DFT results

Compound	Symmetry	System	Theory	N(E) within ~0.4 eV of E_F [states/eV per atom]	Spin polarization near the Fermi level [%]	net spin magnetization integrated over the cell [μB]	Largest atomic spin magnetic moment [μB]
AlB2-type MnB2	P6/mmm, no. 191	tin atom occupying a manganese lattice site, 1 out of 8	DFT (r2SCAN)	0.242	-16.86	2.16	3.619